Calculated properties

Formula; Symmetry; System; Functional; Remark; Result
hydroxylated (101) surface of α-cristobalite SiO₂ with 4.9 single silanol groups nm⁻²; -; "etch step (*CH2)(*O)2SiF + H2O(g) → (*O)2SiF(OH) + *CH3 (H2O breaking the Si-C back bond; CH2 in place of one of the site's O neighbours), 1.63 nm² supercell"; transition-state theory on HSE06-D3(BJ)//r2SCAN+rVV10; r2SCAN+rVV10 missed its lab check on barriers; "log10 of the rate per vacant site in s⁻¹ for barrier crossing from the gas phase, 1 Torr and 25 °C -30.7; log10 of the rate per vacant site in s⁻¹ for barrier crossing from the gas phase, 1 Torr and 250 °C -16.7; log10 of the rate per vacant site in s⁻¹ for barrier crossing from the gas phase, 1 Torr and 600 °C -9.2; log10 k_ads→TS (s⁻¹) at 25 °C, adsorbed state as reactant -28.7; log10 k_ads→TS (s⁻¹) at 250 °C, adsorbed state as reactant -11.1; log10 k_ads→TS (s⁻¹) at 600 °C, adsorbed state as reactant -1.8"
aluminum substituted for molybdenum in a stack of amorphous SiO₂ sandwiched between Mo(110) electrodes with 1.8 extra oxygen atoms per square nanometer; -; electrode plane in contact with the oxide, interface 1, first shell of 6 Mo + 2 O, defect coverage 8.9×10¹³ cm⁻²; hybrid DFT (HSE06); "one site in one model; includes a wider rearrangement of the stack; only its sign was checked against measurements"; change in electron barrier height, ΔΦB,n (positive = higher EWF) 0.00 eV
reduced-density amorphous InGaZnO₄ (ρ = 4.75 g cm⁻³); -; O atom (of those within 4 Å) whose 1s level changes most at interstitial H (charge -1); LAK ΔSCF on r2SCAN geometries; "not checked against measurements; a learned potential made the glass; without the cell's charged background, about 0.2 eV higher per unit of positive charge; some sites aren't minima in HSE06; some sites include a lasting rearrangement of the glass; most sites probably have a lower form"; "avg. ΔBE(O 1s) (32 sites, vs. mean O BE of the defect-free film) -0.44 eV; Eb(O 1s, lowest of 32 sites) − Eb(O 1s, defect-free film mean) -1.30 eV; Eb(O 1s, highest of 32 sites) − Eb(O 1s, defect-free film mean) 0.69 eV; O 1s XPS binding energy shift from the oxygen average of the defect-free film, mean of the 3 sites coordinated to 2 Ga and 1 Zn 0.06 eV; O 1s XPS binding energy shift from the oxygen average of the defect-free film, mean of the 3 sites coordinated to 2 In and 1 Ga -0.52 eV; O 1s XPS binding energy shift from the oxygen average of the defect-free film, mean of the 3 sites coordinated to 2 In and 2 Ga 0.18 eV"
atomic H adsorbed on Ru(10-15) precovered with 1.8 PhEt per nm²; -; 1.69 nm² cell, PhEt: ethylbenzene; optB88-vdW//rev-vdW-DF2; "the same calculation in rev-vdW-DF2 missed its lab check on clean surfaces; the clean surface's cell may differ in width"; change in adsorbate binding energy from the clean surface (positive = weakened, negative = strengthened) 0.00 eV
gaseous AlMe3(PMe3)⁺; -; doublet, cation of: trimethyl(trimethylphosphine)aluminium; ωB97X-D3(BJ); -; "highest methyl ligand spin population (Hirshfeld) 0.78; Hirshfeld ρ_spin(PMe3) 0.02"
fcc Cu(111) with 4.5 × 10¹⁴ O atoms/cm², randomly deposited and annealed; -; arithmetic mean, n = 2 samples, simulation cell 89 Å² in area; DFT (r2SCAN); -; d_Cu-O (mean, added atom–substrate bonds) 1.90 Å
AlMo₃; Pm3̄n, no. 223; off-center F_Al; DFT (r2SCAN); -; "relaxation volume V_rel calculated with a supercell of 216 lattice sites 0.0 Å^3; nearest defect atom–Mo distance 2.14 Å; off-centre displacement of the F defect atom from its site 0.91 Å; Q_Bader(F), defect atom -0.78 e"
TiSi₂; Fddd, no. 70; substitutional Mn impurity at the Ti site; PBEsol on r2SCAN geometries; -; Mn site moment, m(Mn) 0.0 μB
amorphous Al2O3 on amorphous In3GaZn2O8; -; "Zn atom (bonded to 4 O at 1.89 to 2.01 Å; 6.5 Å into the amorphous In3GaZn2O8 from the interface) in a stack"; r2SCAN ΔSCF on HSE06 geometries; "atoms' shifts narrowly missed their lab check; one small model of the interface"; EB − ⟨EB⟩ for Zn 2p (average taken inside the amorphous In₃GaZn₂O₈) -0.26 eV
polar orthorhombic (Pca21) ZrO₂ with 12.5% Ge on the cation sites, the dopants clustered on neighbouring sites; -; Zr₂₈Ge₄O₆₄ cell at its equilibrium lattice parameters; DFT (LDA); -; "direction-averaged clamped-strain static permittivity 27.0; static k value along the long a-axis at fixed strain 20.4; κ along b (static, fixed strain) 27.7; static dielectric constant parallel to the polarization axis c at constant strain 33.1"
cubic diamond (C); -; interstitial As atom, +2 charge state with 1 unpaired e⁻; DFT-PBEsol; from a small supercell, whose images affect the defect strongly; "smallest eigenvalue of the on-site force-constant matrix of As 41.2 eV/Å²; As self-force constant in the principal direction of intermediate stiffness 50.5 eV/Å²; on-site force constant of As along the stiffest direction 52.7 eV/Å²"
Nb₄SrO₆; P4/mmm, no. 123; relaxed using the r2SCAN functional; hybrid DFT (HSE06); -; "(ρ₀λ)_a, constant mean free path 19.3 ×10⁻¹⁶ Ω m²; c-axis ρ₀λ figure of merit in the constant-mean-free-path approximation 1050 ×10⁻¹⁶ Ω m²; resistivity times electron mean free path (same λ for all states, from the directional mean of the conductivity) 28.6 ×10⁻¹⁶ Ω m²"